{"compound": "V8AlGe2", "space_group": "C2/m", "system": "(001) surface plane, 16.8-Å-thick slab", "method": "r²SCAN", "remark": "doubtful: a missing or small moment may come from starting with too little spin, or none", "E_surf [J m-2]": 2.6}
{"compound": "Ca3SnSe4", "space_group": "P4/mmm", "system": "(110) surface, 11.8 Å film", "method": "PET-OMAD-S (machine-learned potential)", "E_surf [J m-2]": 0.3}
{"compound": "MgSO4", "space_group": "I41/amd", "system": "(110) surface, 7.0 Å film", "method": "MACE-MPA-0+D3(BJ) (machine-learned potential)", "E_surf [J m-2]": 0.8}
{"compound": "Sc4BBrCl4", "space_group": "C2/m", "system": "(010) surface plane, 5.3-Å-thick slab", "method": "PET-OMAD-S (machine-learned potential)", "E_surf [J m-2]": 1.0}
{"compound": "LuVO3", "space_group": "Pnma", "system": "(001) surface, 10.3 Å film", "method": "HSE", "remark": "doubtful: it includes the strain energy of another functional's geometry", "E_surf [J m-2]": 1.6}
{"compound": "L12 Pt3Ag", "space_group": "Pm-3m", "system": "(311) surface, 4.8 Å film", "method": "GGA-PBEsol", "E_surf [J m-2]": 1.9}
{"compound": "ZrCuGa", "space_group": "Pnma", "system": "(010) surface plane, 4.1-Å-thick slab", "method": "MACE-MPA-0 (machine-learned potential)", "E_surf [J m-2]": 1.5}
{"compound": "RuRh3", "space_group": "P6_3/mmc", "system": "(0001) surface plane, 8.6-Å-thick slab", "method": "rev-vdW-DF2", "remark": "doubtful: it includes the strain energy of another functional's geometry", "E_surf [J m-2]": 2.5}
{"compound": "PtCu", "space_group": "I4_1/amd", "system": "(001) surface plane, 9.5-Å-thick slab", "method": "MEAM (force field)", "E_surf [J m-2]": 2.0}
{"compound": "Cd5ZnTe6", "space_group": "P31m", "system": "(10-10) surface plane, 13.6-Å-thick slab", "method": "r²SCAN", "E_surf [J m-2]": 0.2}
{"compound": "Y6Rh5Pd", "space_group": "Cmmm", "system": "(010) surface plane, 14.4-Å-thick slab", "method": "HISS", "remark": "doubtful: it includes the strain energy of another functional's geometry", "E_surf [J m-2]": 1.4}
{"compound": "Mg2La8In", "space_group": "C2/m", "system": "(001) surface plane, 15.2-Å-thick slab", "method": "r²SCAN", "E_surf [J m-2]": 0.9}
{"compound": "TaRh2", "space_group": "I4_1/amd", "system": "(101) surface plane, 7.6-Å-thick slab", "method": "HISS", "remark": "doubtful: it includes the strain energy of another functional's geometry", "E_surf [J m-2]": 3.0}
{"compound": "Zr2RuZn", "space_group": "P4/mmm", "system": "(110) surface plane, 4.6-Å-thick slab", "method": "PET-MAD-S 1.6 (machine-learned potential)", "E_surf [J m-2]": 1.6}
{"compound": "Mg3Pd2Ag3", "space_group": "P-62m", "system": "(10-10) surface plane, 6.3-Å-thick slab", "method": "GGA-PBEsol", "E_surf [J m-2]": 1.3}
{"compound": "NdZnAsO", "space_group": "P4/nmm", "system": "(100) surface plane, 8.0-Å-thick slab", "method": "MACE-MPA-0 (machine-learned potential)", "E_surf [J m-2]": 0.9}